- orthorhombic CoNiVSi$_3$ (I2$_1$2$_1$2$_1$): AM05 alloy formation enthalpy from the P-4m2 parent compounds Co$_2$VSi$_3$ and Ni$_2$VSi$_3$ -41.17 meV per atom